Relaxed structures from a DFT study of interstitial Na at the coherent twin boundary on (111) in GaP (F-43m); a rotation twin

They can include metastable forms, forms that only their symmetry keeps from distorting, and reference structures, such as a clean host or a free molecule. Many lattices were held, and may come from another functional. Learned potentials proposed many of the starting structures, and made any amorphous part.

A periodic cell with the fault and a point defect at one site (144 Ga, 1 Na and 144 P atoms, charge +1), relaxed in r2SCAN:
289
Lattice="11.5961 -6.695 0 0 13.3901 0 0 0 37.8991" pbc="T T T"
P 5.802 -3.349 2.353
P 9.668 -3.349 2.353
P 0.005 -0.001 2.353
P 3.87 -0.001 2.353
P 7.735 -0.001 2.353
P 1.937 3.346 2.353
P 5.803 3.346 2.353
P 9.668 3.346 2.352
P 0.004 6.694 2.353
P 3.87 6.694 2.353
P 7.735 6.694 2.352
P 1.937 10.041 2.353
Ga 7.735 -4.465 3.136
Ga 1.937 -1.117 3.137
Ga 5.802 -1.117 3.137
Ga 9.668 -1.117 3.137
Ga 0.004 2.231 3.137
Ga 3.87 2.231 3.137
Ga 7.735 2.231 3.137
Ga 1.937 5.578 3.137
Ga 5.803 5.578 3.137
Ga 9.668 5.578 3.137
Ga 0.005 8.926 3.137
Ga 3.87 8.926 3.137
P 7.734 -4.463 5.503
P 1.936 -1.116 5.504
P 5.802 -1.116 5.504
P 9.667 -1.116 5.504
P 0.004 2.232 5.504
P 3.869 2.232 5.504
P 7.734 2.232 5.504
P 1.936 5.579 5.504
P 5.802 5.579 5.504
P 9.667 5.579 5.503
P 0.004 8.927 5.503
P 3.869 8.927 5.503
Ga 9.666 -5.579 6.286
Ga 3.869 -2.232 6.286
Ga 7.735 -2.232 6.286
Ga 1.937 1.116 6.287
Ga 5.802 1.116 6.287
Ga 9.667 1.116 6.286
Ga 0.004 4.463 6.286
Ga 3.869 4.464 6.286
Ga 7.735 4.464 6.286
Ga 1.936 7.811 6.286
Ga 5.802 7.811 6.286
Ga 0.004 11.158 6.286
P 9.665 -5.579 8.653
P 3.867 -2.231 8.654
P 7.733 -2.232 8.653
P 1.935 1.116 8.654
P 5.801 1.116 8.654
P 9.666 1.116 8.653
P 0.002 4.464 8.654
P 3.867 4.464 8.654
P 7.733 4.464 8.654
P 1.934 7.812 8.653
P 5.801 7.812 8.653
P 0.002 11.158 8.653
Ga 5.8 -3.347 9.441
Ga 9.666 -3.347 9.441
Ga 0 -0.001 9.438
Ga 3.868 0 9.44
Ga 7.735 -0.001 9.438
Ga 1.934 3.348 9.44
Ga 5.801 3.348 9.44
Ga 9.665 3.348 9.441
Ga 0.003 6.696 9.441
Ga 3.867 6.697 9.438
Ga 7.733 6.696 9.441
Ga 1.935 10.044 9.441
P 5.799 -3.346 11.824
P 9.665 -3.349 11.824
P 3.866 -0.001 11.824
P 7.736 -0.003 11.82
P 1.932 3.348 11.824
P 5.799 3.348 11.824
P 9.663 3.346 11.824
P 0.002 6.695 11.824
P 3.866 6.701 11.82
P 7.73 6.695 11.824
P 11.592 6.692 11.82
P 1.933 10.044 11.824
Ga 3.865 -2.233 12.607
Ga 7.733 -2.233 12.607
Ga 1.927 1.113 12.596
Ga 5.804 1.112 12.596
Ga 9.665 1.115 12.607
Ga -0.001 4.464 12.607
Ga 3.865 4.47 12.596
Ga 7.732 4.464 12.607
Ga 11.595 4.462 12.607
Ga 1.933 7.813 12.607
Ga 5.799 7.813 12.607
Ga 9.661 7.81 12.606
P 7.734 -2.234 14.978
P 11.593 -2.23 14.98
P 1.919 1.108 14.967
P 5.811 1.108 14.967
P 9.667 1.114 14.978
P 3.865 4.478 14.967
P 7.732 4.465 14.98
P 11.592 4.461 14.978
P 1.932 7.815 14.978
P 5.798 7.815 14.978
P 9.659 7.809 14.978
P 3.865 11.155 14.98
Ga 3.865 2.231 15.67
Ga 7.73 -4.464 15.766
Ga 11.588 -4.462 15.755
Ga 5.8 -1.123 15.755
Ga 9.661 -1.115 15.766
Ga 7.738 2.233 15.755
Ga 1.927 5.585 15.755
Ga 5.802 5.585 15.755
Ga 9.664 5.58 15.766
Ga -0.001 8.927 15.766
Ga 3.864 8.924 15.766
Ga 1.929 12.267 15.755
P 3.864 2.231 18.04
P 7.73 -4.464 18.139
P 11.569 -4.47 18.13
P 5.815 -1.135 18.13
P 9.66 -1.115 18.14
P 7.755 2.225 18.13
P 1.924 5.604 18.13
P 5.804 5.604 18.13
P 9.665 5.58 18.14
P -0.001 8.926 18.139
P 3.865 8.923 18.14
P 1.913 12.254 18.13
Ga 9.649 -3.341 18.934
Ga 3.864 -0.077 18.885
Ga 7.731 -0.001 18.934
Ga 11.582 0.007 18.935
Ga 1.866 3.384 18.886
Ga 5.862 3.385 18.885
Ga 9.675 3.354 18.934
Ga 3.864 6.696 18.934
Ga 7.742 6.702 18.934
Ga 11.593 6.693 18.934
Ga 1.932 10.026 18.934
Ga 5.797 10.027 18.934
Na 3.865 2.23 20.527
P 9.646 -3.349 21.305
P 3.865 -0.107 21.347
P 7.753 -0.014 21.304
P 11.587 0.014 21.305
P 9.68 3.346 21.304
P 1.84 3.399 21.347
P 5.889 3.399 21.347
P 3.865 6.72 21.304
P 7.738 6.709 21.304
P 11.572 6.68 21.304
P 1.923 10.027 21.305
P 5.806 10.027 21.305
Ga 9.659 -5.571 22.113
Ga 7.723 -2.24 22.113
Ga 11.512 -2.184 22.143
Ga 9.666 1.124 22.113
Ga 7.814 4.511 22.142
Ga 1.922 7.807 22.113
Ga 5.807 7.807 22.114
Ga 0.006 11.149 22.113
Ga 3.865 11.06 22.143
Ga 1.867 1.077 22.159
Ga 5.862 1.077 22.16
Ga 3.865 4.536 22.159
P 9.663 -5.58 24.474
P 7.731 -2.235 24.474
P 11.586 -2.227 24.493
P 1.926 1.11 24.5
P 5.806 1.11 24.501
P 9.665 1.115 24.474
P 3.866 4.47 24.501
P 7.742 4.468 24.492
P 1.932 7.81 24.474
P 5.8 7.81 24.474
P 3.866 11.144 24.493
P 0.001 11.155 24.474
Ga 7.732 -4.465 25.271
Ga 11.585 -4.462 25.279
Ga 5.803 -1.129 25.28
Ga 9.654 -1.112 25.281
Ga 3.865 2.229 25.273
Ga 7.744 2.233 25.279
Ga 1.925 5.586 25.279
Ga 5.808 5.587 25.279
Ga 9.674 5.583 25.281
Ga 0.001 8.925 25.271
Ga 3.866 8.913 25.281
Ga 1.93 12.26 25.279
P 7.734 -4.466 27.629
P 5.801 -1.121 27.635
P 9.662 -1.116 27.636
P 0 2.231 27.635
P 3.868 2.23 27.63
P 7.736 2.231 27.634
P 1.933 5.578 27.635
P 5.803 5.579 27.634
P 9.67 5.579 27.636
P 0.003 8.925 27.629
P 3.868 8.92 27.636
P 1.936 12.269 27.634
Ga 9.663 -3.348 28.43
Ga 0.005 -0.001 28.432
Ga 3.868 -0.004 28.428
Ga 7.732 -0.001 28.432
Ga 1.934 3.346 28.428
Ga 5.802 3.346 28.427
Ga 9.669 3.347 28.431
Ga 0 6.695 28.431
Ga 3.868 6.69 28.432
Ga 7.736 6.695 28.43
Ga 1.935 10.037 28.43
Ga 5.801 10.037 28.43
P 9.666 -3.349 30.801
P 0.004 -0.001 30.801
P 3.868 -0.002 30.798
P 7.733 -0.001 30.802
P 1.936 3.345 30.799
P 5.801 3.345 30.798
P 9.667 3.346 30.801
P 0.002 6.693 30.801
P 3.868 6.692 30.802
P 7.735 6.693 30.801
P 1.936 10.04 30.801
P 5.801 10.04 30.801
Ga 7.734 -4.465 31.593
Ga 1.937 -1.118 31.591
Ga 5.801 -1.118 31.591
Ga 9.666 -1.118 31.592
Ga 0.003 2.231 31.592
Ga 3.868 2.229 31.591
Ga 7.734 2.23 31.591
Ga 1.935 5.577 31.592
Ga 5.802 5.577 31.592
Ga 9.667 5.577 31.592
Ga 0.003 8.925 31.593
Ga 3.868 8.924 31.592
P 7.735 -4.466 33.952
P 1.937 -1.118 33.951
P 5.802 -1.118 33.951
P 9.667 -1.118 33.951
P 0.004 2.23 33.951
P 3.87 2.229 33.95
P 7.735 2.23 33.951
P 1.936 5.577 33.951
P 5.802 5.576 33.951
P 9.668 5.577 33.951
P 0.004 8.924 33.952
P 3.869 8.924 33.951
Ga 9.668 -5.581 34.739
Ga 3.869 -2.234 34.739
Ga 7.735 -2.234 34.739
Ga 1.937 1.114 34.738
Ga 5.802 1.113 34.738
Ga 9.667 1.114 34.739
Ga 0.004 4.461 34.739
Ga 3.869 4.461 34.738
Ga 7.735 4.461 34.739
Ga 1.937 7.808 34.739
Ga 5.802 7.808 34.738
Ga 0.004 11.156 34.738
P 9.669 -5.581 37.101
P 3.871 -2.234 37.101
P 7.736 -2.234 37.101
P 1.938 1.114 37.101
P 5.804 1.114 37.101
P 9.669 1.114 37.101
P 0.006 4.461 37.101
P 3.871 4.461 37.101
P 7.736 4.461 37.101
P 1.938 7.808 37.101
P 5.804 7.808 37.101
P 0.006 11.156 37.101
Ga 5.804 -3.35 37.887
Ga 9.669 -3.35 37.887
Ga 0.006 -0.002 37.887
Ga 3.871 -0.002 37.887
Ga 7.736 -0.002 37.887
Ga 1.939 3.345 37.887
Ga 5.804 3.345 37.887
Ga 9.669 3.345 37.887
Ga 0.006 6.693 37.887
Ga 3.871 6.693 37.887
Ga 7.737 6.693 37.887
Ga 1.939 10.04 37.887

A periodic cell with the fault and a point defect at one site (144 Ga, 1 Na and 144 P atoms, charge +1), relaxed in r2SCAN:
289
Lattice="11.5961 -6.695 0 0 13.3901 0 0 0 37.8991" pbc="T T T"
P 9.662 -3.351 2.347
P 0.001 -0.002 2.341
P 3.864 -0.002 2.346
P 7.726 -0.002 2.341
P 11.595 -0.003 2.347
P 1.931 3.344 2.347
P 5.796 3.344 2.346
P 9.662 3.344 2.347
P 3.864 6.689 2.341
P 7.729 6.692 2.347
P 1.931 10.04 2.347
P 5.796 10.04 2.347
Ga 5.797 -1.117 3.127
Ga 9.657 -1.117 3.121
Ga 0 2.228 3.127
Ga 3.864 2.229 3.127
Ga 7.728 2.228 3.127
Ga 11.595 2.229 3.128
Ga 1.933 5.576 3.127
Ga 5.795 5.575 3.127
Ga 9.666 5.578 3.121
Ga 3.864 8.919 3.12
Ga 7.729 8.923 3.128
Ga 1.931 12.273 3.127
P 5.796 -1.117 5.502
P 9.649 -1.112 5.492
P -0.001 2.227 5.502
P 3.863 2.228 5.504
P 7.727 2.227 5.503
P 11.594 2.228 5.502
P 1.933 5.575 5.502
P 5.794 5.575 5.502
P 9.673 5.583 5.492
P 3.863 8.909 5.491
P 7.728 8.923 5.502
P 1.93 12.273 5.502
Ga 11.582 -2.228 6.25
Ga 3.863 11.142 6.25
Ga 7.726 -2.237 6.286
Ga 1.933 1.114 6.288
Ga 5.793 1.114 6.288
Ga 9.661 1.116 6.286
Ga 3.863 4.457 6.288
Ga 7.74 4.467 6.251
Ga 1.927 7.807 6.286
Ga 5.799 7.806 6.286
Ga 9.66 7.811 6.286
Ga 0 11.153 6.286
P 11.514 -2.189 8.622
P 7.807 4.506 8.622
P 3.862 11.065 8.622
P 9.67 -5.572 8.658
P 7.714 -2.232 8.658
P 1.933 1.115 8.671
P 5.791 1.115 8.671
P 9.65 1.122 8.658
P 3.862 4.456 8.671
P 1.925 7.794 8.658
P 5.798 7.794 8.658
P 0.01 11.159 8.658
Ga 3.862 -0.155 9.407
Ga 1.798 3.42 9.406
Ga 5.927 3.421 9.406
Ga 9.631 -3.351 9.464
Ga 7.728 -0.004 9.463
Ga 11.579 0.022 9.464
Ga 9.689 3.344 9.464
Ga 3.861 6.693 9.463
Ga 7.741 6.718 9.464
Ga 11.591 6.691 9.463
Ga 1.914 10.015 9.464
Ga 5.809 10.015 9.464
Na 3.863 2.23 10.586
P 9.648 -3.35 11.84
P 7.738 -0.01 11.84
P 11.586 0.007 11.84
P 9.669 3.345 11.84
P 3.86 6.706 11.84
P 7.731 6.702 11.84
P 11.58 6.686 11.84
P 1.922 10.031 11.84
P 5.799 10.031 11.84
P 3.861 -0.069 11.857
P 1.87 3.378 11.857
P 5.851 3.378 11.857
Ga 9.658 -5.576 12.646
Ga 7.722 -2.237 12.646
Ga 9.659 1.119 12.646
Ga 1.923 7.806 12.646
Ga 5.798 7.806 12.646
Ga 0 11.153 12.646
Ga 11.537 -2.203 12.667
Ga 1.896 1.095 12.661
Ga 5.825 1.094 12.66
Ga 3.86 4.498 12.66
Ga 7.78 4.492 12.666
Ga 3.861 11.093 12.667
P 7.725 -2.234 15.004
P 11.584 -2.229 15.017
P 1.926 1.113 15.01
P 5.793 1.114 15.01
P 9.659 1.115 15.004
P 3.86 4.463 15.01
P 7.731 4.465 15.016
P 11.591 4.461 15.004
P 1.926 7.809 15.004
P 5.793 7.81 15.004
P 9.657 7.81 15.004
P 3.86 11.149 15.017
Ga 11.585 -4.464 15.801
Ga 5.795 -1.122 15.801
Ga 9.65 -1.114 15.806
Ga 3.859 2.23 15.798
Ga 7.731 2.23 15.801
Ga 11.59 2.23 15.8
Ga 1.924 5.582 15.801
Ga 5.795 5.583 15.801
Ga 9.664 5.581 15.806
Ga 3.859 8.917 15.806
Ga 7.725 8.925 15.8
Ga 1.925 12.267 15.801
P 11.589 -4.464 18.159
P 5.791 -1.117 18.159
P 9.654 -1.116 18.163
P 3.858 2.231 18.157
P 7.724 2.231 18.159
P 11.589 2.231 18.159
P 1.926 5.578 18.159
P 5.791 5.578 18.159
P 9.659 5.579 18.163
P 3.859 8.923 18.163
P 7.724 8.926 18.159
P 1.926 12.273 18.159
Ga 9.656 -3.348 18.952
Ga 3.858 -0.001 18.951
Ga 7.723 0 18.954
Ga 11.589 0 18.952
Ga 1.925 3.347 18.95
Ga 5.791 3.347 18.95
Ga 9.657 3.346 18.952
Ga 3.858 6.693 18.954
Ga 7.724 6.695 18.952
Ga 11.59 6.695 18.953
Ga 1.925 10.041 18.952
Ga 5.791 10.041 18.952
P 9.658 -3.348 21.312
P 3.86 0 21.311
P 7.725 0 21.313
P 11.591 0 21.312
P 1.928 3.347 21.311
P 5.792 3.347 21.311
P 9.658 3.347 21.312
P 3.86 6.694 21.313
P 7.725 6.695 21.312
P 11.592 6.695 21.313
P 1.927 10.043 21.312
P 5.793 10.043 21.312
Ga 7.726 -2.232 22.102
Ga 11.591 -2.232 22.101
Ga 1.928 1.116 22.102
Ga 5.792 1.116 22.102
Ga 9.658 1.116 22.102
Ga 3.86 4.463 22.102
Ga 7.725 4.463 22.101
Ga 11.591 4.463 22.102
Ga 1.928 7.811 22.102
Ga 5.793 7.811 22.102
Ga 9.658 7.811 22.102
Ga 3.86 11.158 22.101
P 7.727 -2.232 24.464
P 11.593 -2.231 24.463
P 1.929 1.116 24.464
P 5.794 1.116 24.464
P 9.66 1.116 24.464
P 3.861 4.463 24.464
P 7.727 4.463 24.463
P 11.592 4.464 24.464
P 1.929 7.811 24.464
P 5.794 7.811 24.464
P 9.66 7.811 24.464
P 3.862 11.159 24.463
Ga 11.592 -4.463 25.252
Ga 5.794 -1.116 25.252
Ga 9.66 -1.116 25.252
Ga 3.861 2.232 25.253
Ga 7.727 2.232 25.252
Ga 11.592 2.232 25.252
Ga 1.929 5.579 25.252
Ga 5.794 5.58 25.252
Ga 9.659 5.579 25.252
Ga 3.861 8.927 25.252
Ga 7.727 8.927 25.252
Ga 1.929 12.274 25.252
P 11.593 -4.463 27.615
P 5.795 -1.116 27.615
P 9.66 -1.116 27.615
P 3.862 2.232 27.615
P 7.728 2.232 27.615
P 11.593 2.232 27.615
P 1.93 5.58 27.615
P 5.795 5.579 27.615
P 9.66 5.579 27.615
P 3.862 8.927 27.615
P 7.728 8.927 27.615
P 1.93 12.275 27.615
Ga 9.66 -3.347 28.407
Ga 3.862 0 28.407
Ga 7.728 0 28.407
Ga 11.593 0 28.407
Ga 1.929 3.348 28.407
Ga 5.795 3.348 28.407
Ga 9.66 3.347 28.407
Ga 3.862 6.695 28.407
Ga 7.727 6.695 28.407
Ga 11.593 6.695 28.407
Ga 1.93 10.043 28.407
Ga 5.795 10.043 28.407
P 9.662 -3.348 30.784
P 3.863 -0.001 30.784
P 7.729 -0.001 30.785
P 11.594 -0.001 30.785
P 1.93 3.347 30.784
P 5.796 3.347 30.784
P 9.661 3.347 30.784
P 3.863 6.694 30.784
P 7.729 6.694 30.784
P 11.594 6.694 30.785
P 1.931 10.042 30.784
P 5.796 10.042 30.784
Ga 11.594 -4.464 31.572
Ga 5.796 -1.116 31.571
Ga 9.661 -1.117 31.572
Ga 3.863 2.231 31.57
Ga 7.729 2.231 31.571
Ga 11.594 2.231 31.571
Ga 1.931 5.579 31.571
Ga 5.796 5.579 31.571
Ga 9.661 5.578 31.572
Ga 3.863 8.926 31.571
Ga 7.729 8.926 31.571
Ga 1.931 12.273 31.571
P 11.594 -4.465 33.938
P 5.797 -1.118 33.938
P 9.662 -1.117 33.938
P 3.864 2.23 33.936
P 7.729 2.23 33.938
P 11.595 2.23 33.937
P 1.931 5.578 33.938
P 5.797 5.578 33.938
P 9.662 5.578 33.938
P 3.864 8.925 33.938
P 7.729 8.925 33.937
P 1.931 12.272 33.938
Ga 7.73 -2.233 34.721
Ga 11.595 -2.233 34.722
Ga 1.932 1.115 34.72
Ga 5.796 1.114 34.72
Ga 9.662 1.115 34.721
Ga 3.864 4.462 34.72
Ga 7.729 4.462 34.721
Ga 11.594 4.461 34.721
Ga 1.931 7.81 34.721
Ga 5.797 7.809 34.721
Ga 9.661 7.809 34.721
Ga 3.864 11.157 34.721
P 7.73 -2.234 37.091
P 11.595 -2.234 37.092
P 1.932 1.114 37.089
P 5.796 1.113 37.089
P 9.663 1.113 37.091
P 3.864 4.46 37.089
P 7.729 4.461 37.092
P 11.594 4.46 37.091
P 1.932 7.809 37.091
P 5.797 7.809 37.091
P 9.661 7.808 37.091
P 3.864 11.156 37.092
Ga 9.662 -3.351 37.874
Ga 3.864 -0.002 37.873
Ga 7.728 -0.002 37.87
Ga 1.932 3.345 37.873
Ga 5.797 3.345 37.872
Ga 9.662 3.344 37.874
Ga 0 6.692 37.873
Ga 3.864 6.691 37.87
Ga 7.729 6.692 37.874
Ga 1.931 10.04 37.874
Ga 5.797 10.04 37.873
Ga 0 13.388 37.869

A periodic cell with the fault and a point defect at one site (144 Ga, 1 Na and 144 P atoms, charge +1), relaxed in r2SCAN:
289
Lattice="11.5961 -6.695 0 0 13.3901 0 0 0 37.8991" pbc="T T T"
Ga 9.631 -3.351 -0.002
Ga 11.585 0.034 -0.002
Ga 9.702 3.344 -0.002
Ga 7.747 6.728 -0.002
Ga 1.914 10.015 -0.002
Ga 5.823 10.015 -0.002
Na 3.866 2.232 0.782
P 9.661 -3.345 2.36
P 0 0 2.359
P 3.867 -0.019 2.371
P 7.734 0 2.359
P 11.594 0.003 2.36
P 1.917 3.358 2.37
P 5.816 3.358 2.371
P 9.669 3.35 2.36
P 3.867 6.697 2.359
P 7.736 6.698 2.361
P 1.934 10.039 2.36
P 5.8 10.039 2.36
Ga 7.733 -4.463 3.161
Ga 11.583 -4.469 3.162
Ga 5.812 -1.124 3.162
Ga 9.665 -1.115 3.158
Ga 7.746 2.226 3.162
Ga 1.933 5.596 3.162
Ga 5.801 5.595 3.162
Ga 9.665 5.58 3.159
Ga 0.001 8.928 3.161
Ga 3.867 8.928 3.159
Ga 1.922 12.266 3.162
Ga 3.866 2.232 3.345
P 7.731 -4.462 5.522
P 11.592 -4.462 5.523
P 5.8 -1.119 5.523
P 9.665 -1.115 5.519
P 7.735 2.233 5.523
P 1.93 5.584 5.523
P 5.801 5.584 5.523
P 9.663 5.58 5.52
P 0 8.928 5.522
P 3.866 8.929 5.519
P 1.931 12.271 5.523
P 3.865 2.233 5.64
Ga 3.866 -2.232 6.318
Ga 7.736 -2.232 6.317
Ga 11.595 -2.23 6.318
Ga 1.901 1.099 6.343
Ga 5.829 1.099 6.342
Ga 9.667 1.115 6.317
Ga 3.865 4.501 6.342
Ga 7.733 4.466 6.318
Ga 11.592 4.462 6.317
Ga 1.934 7.817 6.317
Ga 5.798 7.816 6.317
Ga 9.659 7.81 6.317
P 9.661 -5.579 8.676
P 3.865 -2.231 8.676
P 7.732 -2.231 8.676
P 11.594 -2.229 8.676
P 1.925 1.113 8.694
P 5.804 1.113 8.693
P 9.664 1.116 8.676
P 3.865 4.472 8.694
P 7.731 4.466 8.676
P 11.594 4.464 8.676
P 1.932 7.814 8.676
P 5.797 7.814 8.676
Ga 5.799 -3.345 9.474
Ga 9.663 -3.347 9.474
Ga 3.865 -0.003 9.478
Ga 7.738 -0.003 9.483
Ga 9.663 3.347 9.474
Ga 1.928 3.351 9.478
Ga 5.801 3.351 9.478
Ga 0.001 6.698 9.474
Ga 3.865 6.705 9.483
Ga 7.729 6.698 9.474
Ga 11.587 6.692 9.483
Ga 1.931 10.045 9.474
P 5.797 -3.346 11.846
P 9.662 -3.347 11.846
P 3.864 0.001 11.849
P 1.931 3.349 11.849
P 5.797 3.349 11.849
P 9.661 3.348 11.846
P -0.001 6.696 11.846
P 7.728 6.696 11.846
P 1.93 10.044 11.846
P 7.732 0 11.852
P 3.864 6.699 11.852
P 11.592 6.695 11.852
Ga 9.659 -5.578 12.64
Ga 3.863 -2.231 12.639
Ga 7.73 -2.232 12.64
Ga 11.594 -2.23 12.639
Ga 1.93 1.116 12.639
Ga 5.797 1.116 12.639
Ga 9.663 1.117 12.64
Ga 3.863 4.465 12.639
Ga 7.73 4.465 12.639
Ga 11.593 4.462 12.64
Ga 1.93 7.814 12.64
Ga 5.797 7.813 12.64
P 9.66 -5.578 15
P 3.863 -2.231 14.999
P 7.728 -2.232 15
P 11.594 -2.231 14.999
P 1.93 1.117 14.999
P 5.796 1.117 14.999
P 9.662 1.117 15
P 3.863 4.464 14.999
P 7.729 4.464 14.999
P 11.594 4.464 15
P 1.93 7.812 15
P 5.796 7.812 15
Ga 7.728 -4.463 15.788
Ga 11.593 -4.462 15.787
Ga 1.93 -1.116 15.786
Ga 5.796 -1.115 15.787
Ga 9.661 -1.115 15.787
Ga 3.863 2.232 15.786
Ga 7.729 2.232 15.787
Ga 11.594 2.233 15.788
Ga 1.93 5.58 15.787
Ga 5.796 5.58 15.787
Ga 9.661 5.58 15.787
Ga 3.863 8.927 15.787
P 3.863 2.232 18.15
P 11.593 -4.463 18.15
P 5.795 -1.116 18.15
P 9.661 -1.116 18.15
P 7.728 2.232 18.15
P 11.593 2.232 18.151
P 1.93 5.579 18.15
P 5.795 5.579 18.15
P 9.661 5.579 18.151
P 3.863 8.927 18.15
P 7.728 8.927 18.151
P 1.93 12.274 18.15
Ga 9.661 -3.348 18.936
Ga 3.862 0 18.936
Ga 7.728 0 18.936
Ga 11.593 0 18.937
Ga 1.93 3.347 18.936
Ga 5.795 3.347 18.936
Ga 9.66 3.348 18.936
Ga 3.862 6.695 18.936
Ga 7.728 6.695 18.936
Ga 11.593 6.695 18.936
Ga 1.93 10.043 18.936
Ga 5.795 10.043 18.937
P 9.662 -3.348 21.302
P 3.864 -0.001 21.301
P 7.729 -0.001 21.302
P 11.594 -0.001 21.302
P 1.931 3.347 21.301
P 5.796 3.347 21.302
P 9.662 3.347 21.302
P 3.864 6.694 21.302
P 7.729 6.694 21.302
P 11.594 6.694 21.302
P 1.931 10.042 21.302
P 5.796 10.042 21.302
Ga 7.729 -2.232 22.086
Ga 11.594 -2.233 22.086
Ga 1.931 1.115 22.086
Ga 5.796 1.115 22.086
Ga 9.661 1.115 22.086
Ga 3.863 4.462 22.086
Ga 7.729 4.462 22.086
Ga 11.594 4.462 22.086
Ga 1.931 7.81 22.086
Ga 5.796 7.81 22.086
Ga 9.662 7.81 22.086
Ga 3.863 11.158 22.086
P 9.663 -5.581 24.454
P 7.731 -2.233 24.454
P 1.932 1.114 24.453
P 5.798 1.114 24.453
P 9.663 1.115 24.454
P 0 4.462 24.453
P 3.865 4.462 24.453
P 7.731 4.462 24.453
P 1.932 7.81 24.454
P 5.798 7.809 24.454
P 0 11.157 24.454
P 3.865 11.157 24.453
Ga 5.797 -1.117 25.235
Ga 9.663 -1.117 25.236
Ga 0 2.231 25.235
Ga 3.865 2.23 25.235
Ga 7.731 2.231 25.235
Ga 1.932 5.577 25.235
Ga 5.798 5.578 25.235
Ga 9.663 5.578 25.236
Ga 0 8.926 25.236
Ga 3.865 8.925 25.236
Ga 7.731 8.925 25.235
Ga 1.933 12.272 25.235
P 7.732 -4.465 27.604
P 1.935 -1.118 27.603
P 5.799 -1.117 27.603
P 9.665 -1.117 27.604
P 0.001 2.232 27.603
P 3.867 2.23 27.604
P 7.733 2.232 27.603
P 1.933 5.578 27.603
P 5.801 5.578 27.603
P 9.665 5.578 27.604
P 0.002 8.926 27.604
P 3.867 8.925 27.604
Ga 5.8 -3.349 28.39
Ga 9.665 -3.349 28.391
Ga 0.003 0 28.387
Ga 3.867 -0.001 28.391
Ga 7.731 0 28.387
Ga 1.934 3.346 28.39
Ga 5.799 3.346 28.39
Ga 9.665 3.346 28.391
Ga 0.001 6.694 28.39
Ga 3.867 6.692 28.387
Ga 7.733 6.694 28.391
Ga 1.934 10.041 28.391
P 5.801 -3.349 30.774
P 9.666 -3.348 30.774
P 0.006 0.001 30.77
P 3.868 -0.001 30.775
P 7.731 0.001 30.769
P 1.936 3.347 30.774
P 5.801 3.347 30.775
P 9.667 3.347 30.775
P 0.002 6.695 30.774
P 3.869 6.691 30.769
P 7.735 6.695 30.774
P 1.936 10.041 30.775
Ga 9.661 -1.113 31.55
Ga 9.672 5.581 31.55
Ga 3.869 8.92 31.55
Ga 7.734 -4.464 31.558
Ga 1.936 -1.117 31.554
Ga 5.801 -1.117 31.554
Ga 0.003 2.232 31.554
Ga 3.869 2.231 31.557
Ga 7.734 2.231 31.554
Ga 1.936 5.579 31.554
Ga 5.802 5.579 31.554
Ga 0.003 8.926 31.558
P 7.734 -4.463 33.93
P 1.935 -1.117 33.927
P 5.803 -1.117 33.927
P 9.653 -1.108 33.919
P 0.001 2.231 33.927
P 3.869 2.232 33.93
P 7.736 2.231 33.927
P 1.935 5.581 33.927
P 5.802 5.581 33.927
P 9.68 5.587 33.92
P 0.003 8.927 33.93
P 3.869 8.911 33.919
Ga 9.665 -5.576 34.715
Ga 7.732 -2.234 34.715
Ga 11.587 -2.224 34.675
Ga 1.935 1.115 34.704
Ga 5.803 1.115 34.704
Ga 9.668 1.12 34.715
Ga 3.869 4.465 34.704
Ga 7.747 4.471 34.676
Ga 1.933 7.811 34.715
Ga 5.805 7.81 34.715
Ga 3.869 11.144 34.675
Ga 0.006 11.155 34.715
P 11.502 -2.175 37.05
P 9.674 -5.568 37.088
P 7.72 -2.229 37.088
P 1.921 1.108 37.081
P 5.813 1.108 37.081
P 9.657 1.127 37.088
P 3.867 4.479 37.081
P 7.829 4.519 37.051
P 1.931 7.798 37.088
P 5.806 7.799 37.088
P 3.868 11.048 37.05
P 0.016 11.161 37.088
Ga 3.867 -0.18 37.824
Ga 1.778 3.438 37.823
Ga 5.956 3.438 37.824
Ga 7.743 -0.004 37.894
Ga 3.868 6.706 37.894
Ga 11.589 6.69 37.895
